Computed values

a-Al₂O₃ slab with 7.2 surface OH per nm², reaction triazole → C2H2N3* + H* (by N-H scission; triazole = 1,2,4-triazole), 1.11 nm² supercell, gas pressure 10 Pa by transition-state theory on ωB97M-V//r2SCAN+rVV10 (remark: r2SCAN+rVV10 missed its lab check on sticking probabilities; includes a surface proton's move; one patch of a glass that a learned potential made; other bonds change too; the product can fall back, so it assumes a further step that takes 1 s; the slab has a lower form; with estimated vibrations) => log10 of the net rate per site in s⁻¹, ignoring competing reactions (150 °C) -6.5, log10 of the net rate per site in s⁻¹, ignoring competing reactions (250 °C) -5.5, log10 of the net rate per site in s⁻¹, ignoring competing reactions (350 °C) -6.4, log10 of the net rate per site in s⁻¹, ignoring competing reactions (450 °C) -7.5
a-Ta₂O₅ slab with 4.7 surface OH per nm², reaction O-H* + Hf(NMe2)4 → O-Hf(NMe2)3* + HNMe2 (Hf(NMe2)4 = tetrakis(dimethylamido)hafnium) at a full inhibitor layer of (dimethylamino)trimethylsilane (bound by SiMe3(NMe2) + H* → SiC3H9* + C2H7N; 3.9 per nm²), 1.27 nm² supercell, gas pressure 10 Pa by transition-state theory on rev-vdW-DF2//r2SCAN+rVV10 (remark: not checked against measurements; from a constrained structure, not a true saddle; one patch of a glass that a learned potential made; the final products' energy is unknown; the slab has a lower form; with estimated vibrations) => log10 of the net rate per site in s⁻¹, ignoring competing reactions (150 °C) -69.1, log10 of the net rate per site in s⁻¹, ignoring competing reactions (250 °C) -57.2, log10 of the net rate per site in s⁻¹, ignoring competing reactions (350 °C) -49.1
bare Ru(0001), reaction Zr(NMe2)4 → C8H23N4Zr* + H* (by C-H scission; Zr(NMe2)4 = tetrakis(dimethylamido)zirconium), 1.01 nm² cell, gas at 10 Pa by transition-state theory on r2SCAN+rVV10 (remark: this method missed its lab check on sticking probabilities; crowded by its periodic images) => log10 of the net rate per site in s⁻¹, ignoring competing reactions (150 °C) 4.2, log10 of the net rate per site in s⁻¹, ignoring competing reactions (250 °C) 4.1, log10 of the net rate per site in s⁻¹, ignoring competing reactions (350 °C) 4.1, log10 of the net rate per site in s⁻¹, ignoring competing reactions (450 °C) 4.1
methylated amorphous SiO₂ with 2.8 Si-CH₃/nm² and 1.4 OH/nm² (model of SiOCH), reaction O-H* + Ru(PhEt)(Et-chd) → O-Ru(PhEt)(Et-chd·H)* (Ru(PhEt)(Et-chd) = (1-ethyl-1,4-cyclohexadiene)(ethylbenzene)ruthenium) at a full inhibitor layer of acetic acid (bound by AcOH + OH* → C2H3O2* + H2O; 0.7 per nm²), 1.45 nm² supercell, gas pressure 10 Pa by transition-state theory on r2SCAN+rVV10 (remark: not checked against measurements; crowded by its periodic images; one patch of a glass that a learned potential made; the product can fall back, so it assumes a further step that takes 1 s; the slab may have a lower form; with estimated vibrations) => log10 of the net rate per site in s⁻¹, ignoring competing reactions (150 °C) -19.4, log10 of the net rate per site in s⁻¹, ignoring competing reactions (250 °C) -18.8, log10 of the net rate per site in s⁻¹, ignoring competing reactions (350 °C) -18.3
a-HfO₂ slab with 6.7 surface OH per nm², reaction O-H* + HfCp(NMe2)3 → O-Hf(C5H5)(NMe2)2* + HNMe2 (HfCp(NMe2)3 = (cyclopentadienyl)tris(dimethylamido)hafnium) at a full inhibitor layer of pyrrole (bound by pyrrole + OH* → C4H4N* + H2O; 3.3 per nm²), less one molecule per cell,, 1.19 nm² supercell, gas pressure 10 Pa by transition-state theory on HSE06-D3(BJ)//r2SCAN+rVV10 (remark: not checked against measurements; a spectator ligand has slipped on or left its metal; an unconfirmed saddle; one patch of a glass that a learned potential made; the separated products may be too high; with estimated vibrations) => log10 of the net rate per site in s⁻¹, ignoring competing reactions (150 °C) -6.7, log10 of the net rate per site in s⁻¹, ignoring competing reactions (250 °C) -4.2, log10 of the net rate per site in s⁻¹, ignoring competing reactions (350 °C) -4.4
hydroxylated monoclinic ZrO2(-111), with 4.5 bridging OH per nm², reaction [C4H8O]H* + Ru(EtCp)2 → [C4H8O]Ru(EtCp)* + EtCpH (Ru(EtCp)2 = bis(ethylcyclopentadienyl)ruthenium) at a full inhibitor layer of butanal (bound by butanal + H* → C4H9O*; 3.0 per nm²), less one molecule per cell,, 1.33 nm² cell, gas at 10 Pa by transition-state theory on optB88-vdW//r2SCAN+rVV10 (remark: not checked against measurements; an unconfirmed saddle; the separated products may be too high; with estimated vibrations) => log10 of the net rate per site in s⁻¹, ignoring competing reactions (150 °C) -18.0, log10 of the net rate per site in s⁻¹, ignoring competing reactions (250 °C) -14.3, log10 of the net rate per site in s⁻¹, ignoring competing reactions (350 °C) -12.3
OH-covered Cu₂O(100) (5.6 bridging OH per nm²), a model for native Cu oxide, reaction [C6H6N]* + Ru(EtCp)2 → EtCp* + [C6H6N]Ru(EtCp) (Ru(EtCp)2 = bis(ethylcyclopentadienyl)ruthenium) at a full inhibitor layer of aniline (bound by aniline + OH* → C6H6N* + H2O; 4.2 per nm²), less one molecule per cell,, 1.43 nm² supercell, gas pressure 10 Pa by transition-state theory on HSE06-D3(BJ)//r2SCAN+rVV10 (remark: not checked against measurements; a surface atom is drawn up, over an unknown barrier; from a constrained structure, not a true saddle; the final products' energy is unknown; with estimated vibrations) => log10 of the net rate per site in s⁻¹, ignoring competing reactions (150 °C) -55.9, log10 of the net rate per site in s⁻¹, ignoring competing reactions (250 °C) -45.6, log10 of the net rate per site in s⁻¹, ignoring competing reactions (350 °C) -38.5
NH₂/NH-terminated amorphous Si₃N₄ (4.3 NH₂/nm², 4.3 NH/nm²), reaction RuO4 → RuO4* (in which the surface's Si-N bond parts) at a full inhibitor layer of butyltrihydroxysilane (bound by Si(nBu)(OH)3 + NH2* → SiC4H11O3* + NH3; 3.4 per nm²), less one molecule per cell,, 1.16 nm² supercell, gas pressure 10 Pa by transition-state theory on optB88-vdW//r2SCAN+rVV10 (remark: not checked against measurements; a structure isn't fully relaxed; from a constrained structure, not a true saddle; its edge-sharing tetrahedra may be unusually reactive; one patch of a glass that a learned potential made; other bonds change too; the final products' energy is unknown; the reference layer relaxed to a lower form; the slab has a lower form; with estimated vibrations) => log10 of the net rate per site in s⁻¹, ignoring competing reactions (150 °C) -43.5, log10 of the net rate per site in s⁻¹, ignoring competing reactions (250 °C) -35.0, log10 of the net rate per site in s⁻¹, ignoring competing reactions (350 °C) -29.3